Simulation summary

Q: What does LAK on r²SCAN geometries give for an H atom (of a hydroxyl; nearest O at 0.992 and 1.77 Å; its O has Ga at 1.88 Å (which has 4 O), Zn at 2.06 Å (5 O)) at interstitial H (charge +1; as a hydroxyl; nearest metals Zn at 2.3 Å, Ga at 2.4 Å, Zn at 2.8 Å, In at 3.0 Å and Ga at 3.1 Å) in amorphous InGaZnO4 (remark: such values missed their lab check, which had only other elements; a learned potential made the glass; the structure isn't a minimum in HSE06; includes a lasting rearrangement of the glass)?
A: The electric quadrupole coupling constant C_Q of the ²H nucleus is 0.217 MHz and the electric-field-gradient (EFG) asymmetry η is 0.03.

Q: What does LAK on r²SCAN geometries give for an H atom (of a hydroxyl; nearest O at 0.976 and 2.22 Å; its O has In at 2.13 Å (which has 5 O), Zn at 2.16 Å (4 O), In at 2.22 Å (5 O)) at interstitial H (charge +1; as a hydroxyl; nearest metals In at 2.6 Å, In at 2.7 Å, Zn at 2.9 Å, In at 3.2 Å and In at 3.3 Å) in amorphous 4:2:3 indium-gallium-zinc oxide (remark: such values missed their lab check, which had only other elements; a learned potential made the glass)?
A: The electric quadrupole coupling constant C_Q of the ²H nucleus is 0.268 MHz and the electric-field-gradient (EFG) asymmetry η is 0.03.